Calculated properties

| crystal | symmetry | case | theory | surface energy γ [J/m^2] |
|---|---|---|---|---|
| Ir<sub>2</sub>Sb<sub>5</sub>As | C2/m, monoclinic | (1 0 0) surface plane | r2SCAN | 1.14 |
| Co-Zn compound CoZn | C222<sub>1</sub>, orthorhombic | (1 3 0) surface plane | r2SCAN | 1.82 |
| wurtzite-stannite copper zinc tin sulfide | - | (0 1 0) surface plane | r2SCAN | 0.25 |
| molybdenum technetium germanide MoTc<sub>2</sub>Ge | P4<sub>2</sub>/mmc, tetragonal | (1 1 2) surface plane | r2SCAN | 1.95 |